Ta6C5Si (space group C2/m)
functional: PET-OMAD-S (machine-learned potential)
bulk modulus: 270 GPa

CsCl-type LiHg (space group Pm-3m), (110) surface, 11.5 Å film
functional: r²SCAN+SOC
work function: 3.70 eV

WGeSi (space group I4mm), neutral Si-site vacancy (VSi), 27-atom simulation cell
functional: DFT-PBE
density of states within about 0.4 eV of the Fermi level: 0.361 states/eV per atom

In2AlSb3 (space group I-4m2), (100) surface, 9.1 Å film
functional: DFT-PBEsol
surface energy: 0.49 J/m²

Hf2ZrSe4Te2 (space group C2/m)
functional: DFT (r2SCAN)
remark: doubtful: it includes the strain energy of another functional's geometry
formation energy: -1.37 eV per atom

ZrTi2N3 (space group P-3m1)
functional: BLYP
density of states within about 0.2 eV of the Fermi level: 0.379 states/eV per atom

6H-SiC (space group P63mc)
functional: hybrid DFT (HSE06)
calculated widest gap near the Fermi level: 2.932 eV
calculated gap between filled and empty levels: 2.932 eV
experiment: band gap = 3.0 eV (6H, 300 K)

PbHfS3 (space group Pnma)
functional: WC
remark: doubtful: it includes the strain energy of another functional's geometry
formation energy: -1.18 eV per atom

alpha-Co2Si, (100) surface plane, 7.2 Å thick film
functional: DFT (r2SCAN)
remark: doubtful
work function: 4.37 eV

In3GaSe3S (space group P3m1), neutral Se vacancy (site 2 of 3), 32-atom cell, from the pure elements
functional: PET-OMAD-S+D3(BJ) (machine-learned potential)
formation energy: 2.06 eV

Mo (space group Im-3m), (110) surface, 11.2 Å film
functional: optB86b-vdW
remark: doubtful: it includes the strain energy of another functional's geometry
surface energy: 3.21 J/m²
experiment: Mo (Im-3m): mean surface energy = 1.96 J/m² (at melting point)

CdCr2Se4 (space group I41/amd)
functional: HSEsol
calculated widest gap near the Fermi level: 1.176 eV
calculated gap between filled and empty levels: 1.176 eV
largest spin moment on one atom: 3.172 μB
experiment: CdCr2Se4 (spinel, Fd-3m): band gap = 1.3 eV (298 K, approximate)